Task: estimate the HSE06 hybrid DFT result for tetragonal Ba1 P4 Pd2 (space group I4/mmm) (in the BaNi₂P₄ lattice).
Answer: computed band gap 0.0 eV

Q: What does r²SCAN+SOC give for rhombohedral Mg3 Zr2 (space group R3̄m)?
A: The computed band gap is 0.0 eV.

Task: estimate the WC result for tetragonal O8 Sc1 V2 Y1 (space group I4̄) (-1.5% (001) biaxial strain).
Answer: computed band gap 2.5 eV

Q: What does HSE06 hybrid DFT give for orthorhombic Ga5 In1 Si2 Sr4 (space group Imm2)?
A: The computed band gap is 0.0 eV.